At the PBEsol on HSE06 geometries level, Ru on Ga's site in wurtzite GaN (P63mc) (charge -1, spin 2, about Cs symmetry, nucleus: Ga with 4 N at 1.90 to 1.96 Å, 3.24 Å from the atom with the most spin, mean of 2 alike) (remark: the ground state is unsure; the isotropic part lacks core polarization) shows an isotropic ⁶⁹Ga hyperfine coupling a of 5.56 MHz and an axial ⁶⁹Ga hyperfine coupling b (A∥ = a + 2b) of -0.67 MHz.